stibnite Sb2S3 (Pnma), +3% biaxial strain in the (001) plane
functional: DFT-LDA
energy relative to the unstrained cell: 8.931 meV/atom
mean in-plane stress, positive in tension: 2.010 GPa

niobium disilicide (NbSi2) (Cmcm), +2.4% (001) biaxial strain, out-of-plane dimension fixed
functional: MACE-MPA-0 (machine-learned potential)
energy relative to the unstrained cell: 19.05 meV/atom
mean in-plane stress, positive in tension: 8.282 GPa

cadmium telluride (CdTe), uniaxially strained by +4.5% along [110]
functional: DFT (PBEsol)
energy relative to the unstrained cell: 8.114 meV/atom
uniaxial stress, positive in tension: 1.687 GPa

beta-silicon nitride (P63/m), uniaxially strained by +2% along [0001]
functional: SG4
energy relative to the unstrained cell: 6.144 meV/atom
uniaxial stress, positive in tension: 9.375 GPa

MgLa2TiO6 (C2/m), +2.4% uniaxial strain along [001], other dimensions held
functional: DFT (PBEsol)
energy relative to the unstrained cell: 6.820 meV/atom
uniaxial stress, positive in tension: 7.481 GPa

magnesium cadmium zinc telluride Mg2Cd2ZnTe5 (R3m), +3.38% [0001]/[1-100] shear strain
functional: r2SCAN meta-GGA
energy relative to the unstrained cell: 1.490 meV/atom
shear stress: 0.421 GPa

B2NP (P-4m2), +2.4% biaxial strain in the (110) plane
functional: r2SCAN meta-GGA
energy relative to the unstrained cell: 16.39 meV/atom
mean in-plane stress, positive in tension: 12.55 GPa

Sr2AlNbO6 (Fm-3m), +1.6% uniaxial strain along [110], other dimensions held
functional: DFT (PBEsol)
energy relative to the unstrained cell: 3.017 meV/atom
uniaxial stress, positive in tension: 5.078 GPa

lanthanum iridium hydride LaIrH6 (R-3m), +2.4% (11-20) biaxial strain, out-of-plane dimension fixed
functional: vdW-DF3-opt1
energy relative to the unstrained cell: 5.502 meV/atom
mean in-plane stress, positive in tension: 3.893 GPa

Cd3Hg2S4Te (Imm2), -1.5% isotropic strain within the (100) plane
functional: DFT (PBEsol)
energy relative to the unstrained cell: 2.957 meV/atom
mean in-plane stress, positive in tension: -1.191 GPa

2-manganese tetraphosphide (P-1), -2% isotropic strain within the (010) plane
functional: DFT (PBEsol)
energy relative to the unstrained cell: 15.52 meV/atom
mean in-plane stress, positive in tension: -9.125 GPa

hexagonal-diamond Ge (P63/mmc), +2% uniaxial strain along [1-100], other dimensions held
functional: Tersoff (force field)
energy relative to the unstrained cell: 4.313 meV/atom
uniaxial stress, positive in tension: 3.011 GPa

magnesium yttrium fluoride MgY2F8 (C2/m), uniaxially strained by +3% along [010]
functional: PET-OMat-S (machine-learned potential)
energy relative to the unstrained cell: 6.009 meV/atom
uniaxial stress, positive in tension: 4.746 GPa

Mg4TaNbN6 (Cm), +0.8% biaxial strain in the (100) plane
functional: PET-OMAD-S (machine-learned potential)
energy relative to the unstrained cell: 0.918 meV/atom
mean in-plane stress, positive in tension: 1.392 GPa

MgCN2 (R-3m), -3% uniaxial strain along [11-20]
functional: DFT-LDA
energy relative to the unstrained cell: 3.591 meV/atom
uniaxial stress, positive in tension: -4.356 GPa

hafnium zirconium platinum sulfide HfZrPtS6 (P3m1), +1.5% isotropic strain within the (0001) plane
functional: rVV10
energy relative to the unstrained cell: 5.085 meV/atom
mean in-plane stress, positive in tension: 2.456 GPa

AgF (P63/mmc), -1.2% biaxial strain in the (0001) plane
functional: MS-B86bl
energy relative to the unstrained cell: 0.748 meV/atom
mean in-plane stress, positive in tension: -0.446 GPa

cesium silver hafnium fluoride CsAgHfF6 (P312), +6.75% [1-100]/[11-20] shear strain
functional: vdW-DF-cx
energy relative to the unstrained cell: 1.041 meV/atom
shear stress: 0.250 GPa

vanadium monoselenide (VSe) (P63/mmc), +2% [0001] uniaxial strain, lateral dimensions fixed
functional: MACE-MPA-0 (machine-learned potential)
remark: not the ground state
energy relative to the unstrained cell: 2.366 meV/atom
uniaxial stress, positive in tension: 2.092 GPa

platinum boride Pt2B (P63/mmc), +1.5% isotropic strain within the (0001) plane
functional: PET-OMat-S (machine-learned potential)
energy relative to the unstrained cell: 3.994 meV/atom
mean in-plane stress, positive in tension: 3.327 GPa

potassium thorium copper sulfide K2ThCu2S4 (C2/m), +0.5% isotropic strain within the (100) plane
functional: DFT (PBEsol)
energy relative to the unstrained cell: 0.297 meV/atom
mean in-plane stress, positive in tension: 0.421 GPa

zinc(II) selenide (ZnSe) (P3m1), +1% isotropic strain within the (0001) plane
functional: vdW-DF-cx
energy relative to the unstrained cell: 1.712 meV/atom
mean in-plane stress, positive in tension: 1.001 GPa

Ga3Al3P2Sb4 (P3m1), -1.5% uniaxial strain along [11-20]
functional: DFT (PBEsol)
energy relative to the unstrained cell: 1.428 meV/atom
uniaxial stress, positive in tension: -1.294 GPa

yttrium scandium indium nitride Y2ScInN4 (Cmmm), -1.2% isotropic strain within the (001) plane
functional: r2SCAN meta-GGA
energy relative to the unstrained cell: 4.816 meV/atom
mean in-plane stress, positive in tension: -4.874 GPa